Task: estimate the SOGGA result for DyRu3B2 in P6/mmm.
Answer: electronic density of states near the Fermi level (within about 0.4 eV) 1.387 states/eV per atom, DOS spin polarization near E_F -53.59 % and maximum spin magnetic moment on a single atom 4.767 Bohr magnetons

Task: estimate the LDA result for Hf3Co in Pm-3n.
Answer: electronic density of states near the Fermi level (within about 0.4 eV) 1.335 states/eV per atom